{"formula": "hydroxylated hexagonal La2O3(0001), with 10.0 OH per nm²", "case": "I atom (bonded to 2 La of the surface; accepting 2 H bonds from O) of reacted SiH2I2 (split into H2ISi (on O) and I (on La)), coverage 0.83 per nm²", "xc": "r²SCAN+rVV10", "remark": "one of several forms of this termination; the surface is metastable, as it has a lower form; other products may be lower", "shortest adsorbate–surface I–La distance [angstrom]": 3.60, "longest I–La bond length to the surface [angstrom]": 3.66, "shortest H···acceptor distance among hydrogen bonds accepted from O [angstrom]": 2.62, "vertical distance above the highest heavy atom of the adsorbate-free surface [angstrom]": 1.3}